crystal; space group; system; method; remark; result
Si0.75Ge0.25(001) channel strained to Si with HfO2/SiO2 as gate dielectric; -; "Si dangling bond (backed by one Ge, one O and one Si) with added Br (charge 0; 0.2 Å into the Si0.75Ge0.25 from the Si0.75Ge0.25/SiO2 interface at the channel's upper face; nearest its centre are Si at 1.1 Å, Br at 1.1 Å and O at 2.4 Å) in a stack"; PBEsol on HSE06 geometries; "atoms' shifts narrowly missed their lab check; one small model of the interface; the alloy is an ordered stand-in"; "initial-state contribution to the defect-induced Si 2p binding-energy shift ΔE_B of an individual atom 4.0 Å from the defect center (algebraically lower of 2 distinct shifts at that distance) 0.04 eV; initial-state Si 2p BE shift due to the defect for the atom with the higher of 2 distinct values 4.0 Å from its center 0.13 eV; defect-induced Si 2p BE shift in the initial-state approximation (one atom, 4.1 Å from the defect center) 0.00 eV; defect-induced Si 2p BE shift in the initial-state approximation (one atom, 4.3 Å from the defect center) -0.02 eV; defect-induced Ge 2p core-level binding energy shift (initial-state approximation, mean of 2 atoms at 4.5 Å from the defect centre) 0.01 eV"
4H-SiC; P63mc; F on C's site next to P on C's site, 4H polytype, charge +1, spin 1/2, on the quasi-cubic site of C and the quasi-cubic site of C, about C1 symmetry, nucleus: F with 1 Si at 1.63 Å, part of the defect, 2.23 Å from the atom with the most spin; r2SCAN on HSE06 geometries; -; integrated spin magnetization in the atom's Voronoi volume 0.060 electrons
SiH2I2/Si-terminated NbSi2(10-12) with an Cl precoverage of 9.1 nm⁻²; -; supercell area of 1.53 nm²; optB88-vdW//rev-vdW-DF2; "the same calculation in rev-vdW-DF2 missed its lab check on clean surfaces; the surface itself rearranges; the layer rearranges into a lower form than its reference; it may split as it lands; an adsorbate has partly split; an adsorbed state may be short-lived; the layer has a lower arrangement that the search missed; the search may have missed a lower arrangement of the layer; may include a further rebuilding of the surface; it binds differently on the clean surface"; ΔE_ads relative to the clean surface (positive = weaker adsorption) 0.99 eV
Ge(110) with a monolayer of H (one on each outermost Ge atom); -; etch step (*Ge)(*GeH)2GeF + F2(g) → (*Ge)(*GeH)GeF2 + *GeHF (F2 breaking the Ge-Ge chain bond), cell area 1.36 nm²; r2SCAN+rVV10; the molecule's second half may instead land elsewhere or escape; zero-point energy correction to the reaction energy relative to the separated reactants 0.06 eV